Calculated properties

r2SCAN+rVV10 gives Ca-doped polar orthorhombic Hf0.5Zr0.5O2 (Pca2₁) with Ca on 6.25% of cation sites and charge-compensating vacancies on 3.12% of O sites (zero pressure, one Hf15Zr15Ca2O62 SQS) a cell volume per cation of 33.84 Å3 and an average polar anion displacement relative to the fluorite structure of 0.263 angstrom.
r2SCAN+rVV10 gives tetragonal (P42/nmc) HfO2 with La on 6.25% of the cation sites and Mo on 3.12% of the cation sites (stress-free, one quasi-random Hf29La2MoO64 cell) (remark: the tetragonal cell is distorted, and is tetragonal only on average) a cell volume per cation of 33.80 Å3.
r2SCAN+rVV10 gives polar orthorhombic ZrO2 (space group Pca2_1) with 3.12% of the cations replaced by Sc and 1.56% of the anions replaced by F (stress-free, single Zr31ScO63F special quasirandom structure, lowest-barrier path found without constraints for polarization reversal in 32 formula units) a saddle-point volume per cation site of 33.94 Å3 and a calculated E_gap (at the transition state) of 4.7 eV.
r2SCAN+rVV10 predicts that La-doped polar orthorhombic Hf0.5Zr0.5O2 (Pca2₁) with La on 6.25% of cation sites and charge-compensating vacancies on 1.56% of O sites ((001) film with εxx = εyy = -2% in the film plane, one Hf15Zr15La2O63 SQS supercell, homogeneous reversal via space group Pbcm, O atoms traversing the cation planes) has a saddle-point volume per cation site of 33.02 Å3 and a calculated E_gap (at the transition state) of 4.0 eV.
r2SCAN+rVV10 gives wurtzite AlN co-doped with Be (16.7% of cation sites) and Hf (16.7% of cation sites) (zero external stress, single Al32Be8Hf8N48 SQS cell, concerted ferroelectric switching via layered hexagonal geometry) a saddle-point volume per cation site of 20.44 Å3, a c/a at the transition state of 1.307 and a calculated E_gap (at the transition state) of 1.1 eV.
r2SCAN+rVV10 predicts that polar orthorhombic (Pca21) Hf0.5Zr0.5O2 with La on 6.25% of the cation sites, Ti on 3.12% of the cation sites and compensating vacancies on 1.56% of the O sites (stress-free, one quasi-random Zr15Hf14La2TiO63 cell, uniform polarization reversal through the tetragonal structure) has a saddle-point volume per cation site of 34.20 Å3 and a calculated E_gap (at the transition state) of 3.5 eV.
r2SCAN+rVV10 gives Y-doped polar orthorhombic ZrO2 (Pca2₁) with Y on 6.25% of cation sites and charge-compensating vacancies on 1.56% of O sites ((001) growth plane, +3% biaxial strain, disorder represented by a single quasi-random Zr30Y2O63 supercell) a cell volume per cation of 35.74 Å3, an average polar anion displacement relative to the fluorite structure of 0.227 angstrom and an average in-plane stress (positive = tensile, negative = compressive) of 10.5 GPa.
r2SCAN+rVV10 gives antipolar HfO2 (orthorhombic, Pbca, No. 61) with cation-site occupancies of 12.5% Y and 6.25% Ce and a compensating O-site vacancy fraction of 3.12% (zero pressure, one Hf26Y4Ce2O62 SQS) a cell volume per cation of 34.04 Å3.
r2SCAN+rVV10 gives rock-salt Al0.67Sc0.33N doped with 16.7 at.% La (cation basis) (zero pressure, one Al24Sc16La8N48 SQS) a cell volume per cation of 22.95 Å3.
r2SCAN+rVV10 predicts that GaN (wurtzite), Y content 16.7% of cation sites (zero pressure, one Ga40Y8N48 SQS) has a cell volume per cation of 24.51 Å3, a c-to-a ratio of 1.597 and a ⟨u⟩ of 0.3821.
r2SCAN+rVV10 predicts that Cd-doped polar orthorhombic ZrO2 (Pca2₁) with Cd on 6.25% of cation sites and charge-compensating vacancies on 3.12% of O sites (zero stress, one Zr30Cd2O62 SQS supercell, coherent switching, oxygen moving across the cation planes, Pbcm pathway) has a saddle-point volume per cation site of 33.47 Å3 and a calculated E_gap (at the transition state) of 3.4 eV.
r2SCAN+rVV10 gives antipolar Pbca-HfO2 with 6.25% of the host cations replaced by calcium and 3.12% of the oxygen sites left vacant to compensate (zero pressure, one Hf30Ca2O62 SQS) a cell volume per cation of 33.24 Å3.
r2SCAN+rVV10 predicts that Er-doped tetragonal (P42/nmc) HfO2 with Er on 6.25% of cation sites and compensating vacancies on 1.56% of O sites (epitaxially strained to the (111) plane of the polar phase at 0% biaxial strain, in its own lowest-energy orientation, single Hf30Er2O63 SQS) (remark: the tetragonal cell is distorted, and is tetragonal only on average) has a cell volume per cation of 33.28 Å3 and an average in-plane stress (positive = tensile, negative = compressive) of 0.5 GPa.
r2SCAN+rVV10 gives Gd-doped tetragonal (P42/nmc) ZrO2 with Gd on 6.25% of cation sites and compensating vacancies on 1.56% of O sites (epitaxially strained to the (001) plane of the polar phase at +3% biaxial strain, in its own lowest-energy orientation, single Zr30Gd2O63 SQS) (remark: the tetragonal cell is distorted, and is tetragonal only on average) a cell volume per cation of 36.10 Å3 and an average in-plane stress (positive = tensile, negative = compressive) of 6.4 GPa.
r2SCAN+rVV10 predicts that Ba-doped polar orthorhombic HfO2 (Pca2₁) with Ba on 3.12% of cation sites and charge-compensating vacancies on 1.56% of O sites ((111) thin film, in-plane biaxial strain +2%, one Hf31BaO63 quasirandom supercell, homogeneous ferroelectric switching with the path passing through the tetragonal polymorph) (remark: the tetragonal structure is no minimum here, so the path may pass by others) has a saddle-point volume per cation site of 33.83 Å3 and a calculated E_gap (at the transition state) of 4.6 eV.
r2SCAN+rVV10 gives wurtzite Al0.75Sc0.25N with La on 16.7% of the cation sites ((0001) film at -3% biaxial strain, one quasi-random Al28Sc12La8N48 cell, uniform polarization reversal through the layered hexagonal structure) a saddle-point volume per cation site of 25.86 Å3, a c/a at the transition state of 1.719 and a calculated E_gap (at the transition state) of 2.0 eV.
r2SCAN+rVV10 predicts that ZnO (wurtzite), Mg content 16.7% of cation sites ((0001) epitaxial film, biaxial strain of -3%, alloy modelled by one Zn40Mg8O48 SQS, spatially uniform P reversal passing through hexagonal BN-like layers) has a saddle-point volume per cation site of 23.13 Å3, a c/a at the transition state of 1.734 and a calculated E_gap (at the transition state) of 1.4 eV.
r2SCAN+rVV10 gives Hf0.25Zr0.75O2, polar orthorhombic Pca21 structure, O sublattice 3.12% vacant with no charge compensation (zero stress, one Zr24Hf8O62 SQS supercell, coherent switching, oxygen moving across the cation planes, Pbcm pathway) a saddle-point volume per cation site of 32.47 Å3 and a calculated E_gap (at the transition state) of 1.9 eV.
r2SCAN+rVV10 gives polar orthorhombic (Pca21) Hf0.5Zr0.5O2 with Al on 6.25% of the cation sites, Y on 6.25% of the cation sites and compensating vacancies on 3.12% of the O sites (stress-free, one quasi-random Hf14Zr14Al2Y2O62 cell, uniform polarization reversal with oxygen crossing the cation planes, through Pbcm) a saddle-point volume per cation site of 32.66 Å3 and a calculated E_gap (at the transition state) of 3.5 eV.
r2SCAN+rVV10 predicts that planar-constrained hexagonal h-Al0.67Sc0.33N with 25% of the cations replaced by Ga (zero pressure, one Al20Sc16Ga12N48 SQS) has a cell volume per cation of 22.40 Å3 and a c-to-a ratio of 1.274.
r2SCAN+rVV10 predicts that HfO2 in the polar orthorhombic Pca2_1 phase ((111)-oriented film, +1% biaxial strain) has a cell volume per cation of 33.49 Å3, an average polar anion displacement relative to the fluorite structure of 0.278 angstrom and an average in-plane stress (positive = tensile, negative = compressive) of 3.9 GPa.
r2SCAN+rVV10 gives Ba-doped tetragonal (P42/nmc) ZrO2 with Ba on 3.12% of cation sites and compensating vacancies on 1.56% of O sites (epitaxially strained to the (001) plane of the polar phase at -2% biaxial strain, in its own lowest-energy orientation, single Zr31BaO63 SQS) a cell volume per cation of 33.72 Å3 and an average in-plane stress (positive = tensile, negative = compressive) of -3.8 GPa.
r2SCAN+rVV10 predicts that wurtzite AlN with Ca on 8.33% of the cation sites and Si on 8.33% of the cation sites ((0001) film at -3% biaxial strain, one quasi-random Al40Ca4Si4N48 cell, uniform polarization reversal through the layered hexagonal structure) has a saddle-point volume per cation site of 20.60 Å3, a c/a at the transition state of 1.682 and a calculated E_gap (at the transition state) of 2.8 eV.
r2SCAN+rVV10 predicts that wurtzite GaN co-doped with Zn (8.33% of cation sites) and Si (8.33% of cation sites) ((0001) growth plane, -2% biaxial strain, disorder represented by a single quasi-random Ga40Zn4Si4N48 supercell) has a cell volume per cation of 21.67 Å3, a c-to-a ratio of 1.681, a ⟨u⟩ of 0.3713 and an average in-plane stress (positive = tensile, negative = compressive) of -9.6 GPa.
r2SCAN+rVV10 gives Pca2₁ ZrO2 with 6.25% Ti on the cation sites ((001) epitaxial film, biaxial strain of -3%, alloy modelled by one Zr30Ti2O64 SQS, spatially uniform switching where the spacer layers turn polar and the polar layers turn into spacers) a saddle-point volume per cation site of 32.26 Å3 and a calculated E_gap (at the transition state) of 3.5 eV.
r2SCAN+rVV10 predicts that AlN (wurtzite), Lu content 8.33% of cation sites ((0001) film, equibiaxial strain -3%, one SQS realization (Al44Lu4N48), lowest unconstrained path found for polarization switching in 48 f.u.) has a saddle-point volume per cation site of 21.30 Å3, a c/a at the transition state of 1.714 and a calculated E_gap (at the transition state) of 4.2 eV.
r2SCAN+rVV10 gives planar-constrained hexagonal h-GaN with 8.33% of the cations replaced by Y (epitaxially strained to the (0001) plane of the wurtzite phase at +3% biaxial strain, single Ga44Y4N48 SQS) a cell volume per cation of 22.99 Å3, a c-to-a ratio of 1.440 and an average in-plane stress (positive = tensile, negative = compressive) of -3.9 GPa.
r2SCAN+rVV10 predicts that wurtzite-type AlN containing Si at 18.8% of cation sites and charge-balancing cation vacancies at 6.25% of cation sites (zero external stress, single Al36Si9N48 SQS cell, concerted ferroelectric switching via layered hexagonal geometry) has a saddle-point volume per cation site of 18.87 Å3, a c/a at the transition state of 1.285 and a calculated E_gap (at the transition state) of 3.5 eV.
r2SCAN+rVV10 predicts that wurtzite GaN with Be on 16.7% of the cation sites and Si on 16.7% of the cation sites (stress-free, one quasi-random Ga32Be8Si8N48 cell) has a cell volume per cation of 20.65 Å3, a c-to-a ratio of 1.625 and a ⟨u⟩ of 0.3766.
r2SCAN+rVV10 predicts that GaN (wurtzite), Er content 50% of cation sites (zero pressure, one Ga24Er24N48 SQS) has a cell volume per cation of 28.09 Å3, a c-to-a ratio of 1.484 and a ⟨u⟩ of 0.4041.
r2SCAN+rVV10 gives tetragonal (P42/nmc) HfO2 with Ti on 12.5% of the cation sites (stress-free, one quasi-random Hf28Ti4O64 cell) (remark: the tetragonal cell is distorted, and is tetragonal only on average) a cell volume per cation of 32.93 Å3.
r2SCAN+rVV10 predicts that ZnO (wurtzite), Be content 8.33% of cation sites (zero pressure, one Zn44Be4O48 SQS) has a cell volume per cation of 22.40 Å3, a c-to-a ratio of 1.612 and a ⟨u⟩ of 0.3796.